Computed values

At the r²SCAN+rVV10 level, Ba4GaBi8 (space group Pmm2) shows a field gradient Vzz (Ga) of 2.14 ×10²¹ V/m², a field gradient's asymmetry (Ga) of 0.64, a quadrupole coupling size (Ga) of 8.87 MHz and a highest NQR line (Ga) of 4.72 MHz. According to r²SCAN, YNi4Sn (space group F-43m) has a field gradient Vzz (Y) of 0.00 ×10²¹ V/m², a field gradient Vzz (Ni) of -4.65 ×10²¹ V/m², a field gradient's asymmetry (Ni) of 0.00, a quadrupole coupling size (Ni) of 18.2 MHz, a highest NQR line (Ni) of 9.11 MHz and a field gradient Vzz (Sn) of 0.00 ×10²¹ V/m². At the r²SCAN+rVV10 level, RbTlThCl6 (space group P-31c) shows a field gradient Vzz (Th) of 9.42 ×10²¹ V/m², a field gradient's asymmetry (Th) of 0.00, a quadrupole coupling size (Th) of 708 MHz, a highest NQR line (Th) of 212 MHz, a field gradient Vzz (Cl) of 3.32 ×10²¹ V/m² and a field gradient's asymmetry (Cl) of 0.61. According to r²SCAN, Ba2Sr7Ca3 (space group P2/m) has a field gradient Vzz (Ba) of 6.24 ×10²¹ V/m², a field gradient's asymmetry (Ba) of 0.30, a quadrupole coupling size (Ba) of 35.6 MHz and a highest NQR line (Ba) of 18.1 MHz. According to r²SCAN, SrRhGa3 (space group P63/mmc) has a field gradient Vzz (Sr) of 1.03 ×10²¹ V/m², a field gradient's asymmetry (Sr) of 0.00, a quadrupole coupling size (Sr) of 7.58 MHz, a highest NQR line (Sr) of 1.26 MHz, a field gradient Vzz (Rh) of -2.49 ×10²¹ V/m² and a field gradient's asymmetry (Rh) of 0.00. At the r²SCAN level, HfTi2Pd4As4 (space group Pm) shows a field gradient Vzz (Hf) of 9.56 ×10²¹ V/m², a field gradient's asymmetry (Hf) of 0.77, a quadrupole coupling size (Hf) of 779 MHz and a highest NQR line (Hf) of 156 MHz. At the r²SCAN+rVV10 level, K2CaCu2Br6 (space group C2/m) shows a field gradient Vzz (K) of -0.65 ×10²¹ V/m², a field gradient's asymmetry (K) of 0.33, a quadrupole coupling size (K) of 0.951 MHz, a highest NQR line (K) of 0.484 MHz, a field gradient Vzz (Ca) of -0.81 ×10²¹ V/m² and a field gradient's asymmetry (Ca) of 0.93. At the r²SCAN level, Sr7Sn3O2 (space group Cmmm) shows a field gradient Vzz (O) of -1.33 ×10²¹ V/m², a field gradient's asymmetry (O) of 0.33, a quadrupole coupling size (O) of 0.822 MHz and a highest NQR line (O) of 0.242 MHz.